Simulation summary

1. free pair of neutral hydrogen and manganese atoms, lowest electronic state found, positive if the Mn end is positive: scalar-relativistic r2SCAN μ at 0.6 Å separation 1.29 D, μ at 0.7 Å separation 1.36 D, μ at 0.8 Å separation 1.38 D, μ at 0.9 Å separation 1.37 D, μ at 1 Å separation 1.33 D, μ at 1.1 Å separation 1.29 D
2. a Si vacancy near the interface of SiO2 on Si0.75Ge0.25(001) strained to Si, 2.0 Å into the Si0.75Ge0.25 from interface 2, at a site bonded to 4 Si: HSE06 (remark: one site in one model; one charge is only metastable; a nearby site is lower; a lower state of another sort isn't counted; the defect moves or rebonds away from this site; includes a wider rearrangement of the stack; the carrier is trapped on other atoms nearby; not converged with the cell's size; this method missed its lab check) defect transition level (+1/0) above EV of Si₀.₇₅Ge₀.₂₅ -1.27 eV, distance below the Si₀.₇₅Ge₀.₂₅ CBM of the Fermi level at which charge states +1 and 0 have equal formation energy 2.19 eV, (+1/0) charge transition level above the VBM of amorphous SiO₂ 3.12 eV, depth of the (+1/0) defect level below the conduction band edge of amorphous SiO₂ 4.35 eV
3. a polycrystalline CsCl-type IrAl interconnect line with a 1 nm nonconducting liner, trench twice as deep as wide, 295 K, diffuse walls, grain length three times the conductor's width: LAK + a Boltzmann-Landauer line model (remark: not checked against measurements; some of the line model's inputs missed their lab checks; the grain boundaries' resistance may not be converged) interconnect line resistance per unit length, trench width 12 nm 2560 Ω/μm
4. gaseous TeF⁺, triplet, cation of: tellurium monofluoride: ωB97X-D3(BJ) ZPVE 0.046 eV, harmonic frequency 750 cm⁻¹
5. a shorted capacitor of wurtzite Al0.67Sc0.33N (0001) between Si-ended CoSi2(111) electrodes, 8 cation planes thick, ordered alloy with zigzag chains of the rarer cation, fluorite-type CoSi2 strained to fit the film, abrupt single-domain model, planes counted from the interface that the polarization points away from: r2SCAN+rVV10 (remark: not checked against measurements; an electrode reconstructed) PDOS of cation plane 1 at the Fermi level 0.012 per eV per cation, PDOS of cation plane 2 at the Fermi level 0.0011 per eV per cation, PDOS of cation plane 3 at the Fermi level 0.00015 per eV per cation, PDOS of cation plane 4 at the Fermi level 3.7e-05 per eV per cation, PDOS of cation plane 5 at the Fermi level 9.5e-05 per eV per cation, PDOS of cation plane 6 at the Fermi level 0.00063 per eV per cation
6. reaction Co(acac)3* → Co(CH3C(O)CHC(CH2)O)(acac)2* + H* on Al/Co-terminated CoAl(110), acac: acetylacetonate: rev-vdW-DF2 (remark: this method missed its lab check) ETS − EIS, with the adsorbed reactant as initial state 0.17 eV, transition-state energy referenced to the vapor-phase reactant -2.08 eV
7. the gas-phase reaction IrF6 + SiH4 → IrHF5 + SiH3F: ωB97M-V//PBE0-D3(BJ) (remark: not checked against measurements) enthalpy of reaction at 298 K -135.5 kJ/mol, ΔG (298 K, 1 bar) -148 kJ/mol, ΔG (500 K, 1 bar) -156 kJ/mol, ΔG (700 K, 1 bar) -164 kJ/mol
8. zinc(II) selenide, ruthenium incorporated on the zinc sublattice: HSE06 (remark: less sure for a partly filled d or f shell; the host's gap may be too narrow) (2+/+) CTL above the VBM 0.32 eV, (2+/+) CTL below the CBM 2.10 eV, (+/0) CTL above the VBM 0.96 eV, (+/0) CTL below the CBM 1.46 eV, (0/-) CTL above the VBM 1.67 eV, (0/-) CTL below the CBM 0.76 eV